Calculated properties

formula  space group  case  functional  remark  result
2H delafossite copper indium oxide  -  Mg(Cu), at the chemical potential limit most favorable to the defect  r²SCAN with HSE06 band edges  -  formation energy (charge +1, Fermi level at VBM) 0.93 eV; formation energy (charge 0, Fermi level at VBM) 2.52 eV
double perovskite ScBa2SbO6  -  N(O), at the chemical potential limit most favorable to the defect  r²SCAN with HSE06 band edges  -  formation energy (charge +1, Fermi level at VBM) 1.59 eV; formation energy (charge 0, Fermi level at VBM) 2.91 eV; formation energy (charge -1, Fermi level at VBM) 5.10 eV
Y4Si2O7S3  I41/amd  H(i), at the chemical potential limit most favorable to the defect  r²SCAN with HSE06 band edges  -  formation energy (charge +1, Fermi level at VBM) -0.56 eV; formation energy (charge -1, Fermi level at VBM) 3.91 eV
Al20V2Sc  Fd-3m  (111) surface, top layer Sc, then 3 Al  r2SCAN meta-GGA  -  workfunction 4.12 eV
BaLaAgSe2S  Cmcm  (011) surface, ending in Ag over Se  r²SCAN+rVV10  -  height of occupied surface states above the valence-band maximum (VBM) 0.37 eV; tensile surface stress τ averaged over in-plane directions 0.7 N/m
C6H8MnO4  C2/c  (010) surface, ending in MnH2O2 over 2 H  r²SCAN+rVV10  -  outward shift δz of outer H atoms with respect to mid-slab -0.01 Å; outward shift δz of outer Mn atoms with respect to mid-slab -0.18 Å; outward shift δz of outer O atoms with respect to mid-slab 0.00 Å
2H-tungsten disulfide  P63/mmc  substitutional vanadium impurity at the tungsten site  HSE06 hybrid DFT  -  charge-state transition level (0/-1) referenced to the VBM 0.23 eV; charge-state transition level (0/-1) under the CBM 1.35 eV
neodymium metaphosphate (NdP3O9)  C2221  (010) surface, top layer 2 O, then 2 P, from the bulk band edges  HSE06 hybrid DFT  4f levels left out  conduction band minimum below the vacuum level 3.86 eV
rubidium niobate (RbNbO3)  P4mm  V(O), multiplicity 2, Wyckoff letter c, fractional position 0.5, 0, 0.6  DD-RSH-CAM  further charges may be stable  charge-state transition level (+2/+1) referenced to the VBM 4.00 eV; charge-state transition level (+2/+1) under the CBM 0.61 eV
CaSc3B4O12  R32  (11-20) surface, top layer 4 O, then 2 Sc  r2SCAN meta-GGA  -  workfunction 6.62 eV
Gd2S3-type yttrium oxide  -  V(Y), multiplicity 4, Wyckoff letter c, fractional position 0.18, 0.25, 0.2  r²SCAN with HSE06 band edges  further charges may be stable  charge-state transition level (+1/-2) referenced to the VBM 0.87 eV; charge-state transition level (+1/-2) under the CBM 3.41 eV; charge-state transition level (-2/-3) referenced to the VBM 1.18 eV; charge-state transition level (-2/-3) under the CBM 3.10 eV
Sr2ZnMoO6  I4/m  Tb on Sr's site  r²SCAN with HSE06 band edges  further charges may be stable  ZPL energy for hole capture by the 0 charge state 2.90 eV; lattice relaxation energy for hole capture by the 0 charge state 0.78 eV; mean phonon energy Eph for capture of a hole by the 0 charge state 71 meV; lower limit of the Huang-Rhys parameter for hole capture at q = 0 11.0; classical activation energy for non-radiative capture of a hole by the defect with charge 0 1.45 eV; peak photon energy emitted if hole capture by the 0 charge state is radiative 2.12 eV
BeNa2GeO4  P21/c  (001) surface, top layer O, then Be, from the bulk band edges  HSE06 hybrid DFT  -  ionization energy 7.20 eV
nordenskiöldine (CaSnB2O6)  -  F(O), at the chemical potential limit most favorable to the defect  r²SCAN with HSE06 band edges  -  formation energy (charge +1, Fermi level at VBM) -2.00 eV; formation energy (charge 0, Fermi level at VBM) 2.52 eV; formation energy (charge -1, Fermi level at VBM) 6.74 eV
Au3La3Sb4  I-43d  (100) surface, top layer half a layer of La2Au2, then 2 Sb  r²SCAN+rVV10  -  workfunction 4.12 eV
rocksalt lead telluride  -  Tl(Pb)  r²SCAN+rVV10 with HSE06 band edges  further charges may be stable  charge-state transition level (0/-1) referenced to the VBM 0.04 eV; charge-state transition level (0/-1) under the CBM 1.11 eV
monoclinic hafnium oxide  P21/c  (Sr(Hf) + Ti(Hf)) complex  r2SCAN meta-GGA  the host may rearrange around Sr_Hf–Ti_Hf(0)  charge-state transition level (0/-2) referenced to the VBM 0.58 eV
BeGeN2  I-42d  (101) surface, top layer half a layer of N, then Be, from the bulk band edges  r2SCAN meta-GGA  -  ionization energy 6.96 eV
Yb2MgSi2  P4/mbm  (201) surface, ending in Si over Yb  r2SCAN meta-GGA  -  tensile surface stress τ averaged over in-plane directions 0.4 N/m
BaCrS2  P4/nmm  -  r2SCAN meta-GGA  -  Cr–S nearest-neighbor distance 2.42 Å; Ba–S nearest-neighbor distance 3.11 Å
TeF4  P212121  (102) surface, ending in F over 2 F, F and Te2F3, from the bulk band edges  HSE06 hybrid DFT  -  ionization energy 9.06 eV
Fe4ZrSi2  Pnnm  (110) surface, top layer Si, then 2 Zr  r2SCAN meta-GGA  -  workfunction 3.98 eV
Mn3Sr4O10  Cmce  -  r²SCAN+U  -  Mn–O nearest-neighbor distance 1.79 Å; Sr–O nearest-neighbor distance 2.41 Å
CaNb2O4  Pbcm  N on O's site, site 8e at 0.01 0.14 0.5  HSE06 hybrid DFT  -  charge-state transition level (0/-1) referenced to the VBM 0.07 eV; charge-state transition level (0/-1) under the CBM 2.00 eV